When BaPtIn2Ge [I4mm] is calculated with r2SCAN meta-GGA, the ε2 at 0.5 eV excluding the intraband (Drude) term is 39, the ε2 at 0.75 eV excluding the intraband (Drude) term is 19, the ε2 at 1 eV excluding the intraband (Drude) term is 17, the ε2 at 1.25 eV excluding the intraband (Drude) term is 15, the ε2 at 1.5 eV excluding the intraband (Drude) term is 17 and the ε2 at 2 eV excluding the intraband (Drude) term is 21.
We ran r2SCAN meta-GGA on AuP2 [Cmmm, No. 65] and found that its ε2 at 0.5 eV excluding the intraband (Drude) term is 5.6, its ε2 at 0.75 eV excluding the intraband (Drude) term is 7.7, its ε2 at 1 eV excluding the intraband (Drude) term is 10, its ε2 at 1.25 eV excluding the intraband (Drude) term is 11, its ε2 at 1.5 eV excluding the intraband (Drude) term is 12 and its ε2 at 2 eV excluding the intraband (Drude) term is 9.6.
When CoCuHf [Cmcm, No. 63] is calculated with r2SCAN meta-GGA, the ε2 at 0.5 eV excluding the intraband (Drude) term is 82, the ε2 at 0.75 eV excluding the intraband (Drude) term is 42, the ε2 at 1 eV excluding the intraband (Drude) term is 31, the ε2 at 1.25 eV excluding the intraband (Drude) term is 28, the ε2 at 1.5 eV excluding the intraband (Drude) term is 29 and the ε2 at 2 eV excluding the intraband (Drude) term is 23.
We ran r2SCAN meta-GGA on Ba2MgSn [Fm-3m] and found that its ε2 at 0.5 eV excluding the intraband (Drude) term is 47, its ε2 at 0.75 eV excluding the intraband (Drude) term is 21, its ε2 at 1 eV excluding the intraband (Drude) term is 15, its ε2 at 1.25 eV excluding the intraband (Drude) term is 28, its ε2 at 1.5 eV excluding the intraband (Drude) term is 15 and its ε2 at 2 eV excluding the intraband (Drude) term is 23.